transition state in the aqueous cleavage of the As-O bond of As(OH)2-OAs(OH)2 (a cluster model of the native oxide of a III-V compound of As) by HF, 3 further explicit waters, etchant at 1 mol/L, direct path with no adduct; at this point: As-F forms, As-O breaks and 4 H transfers | ωB97M-V/SMD//B3LYP-D4 | Wiberg bond order (WBO) of the arsenic–oxygen bond to the leaving group: 0.63 | IAO charge on the central As atom: 1.34 e | IAO charge on the leaving O: -0.89 e | forming-bond As–F Wiberg index: 0.24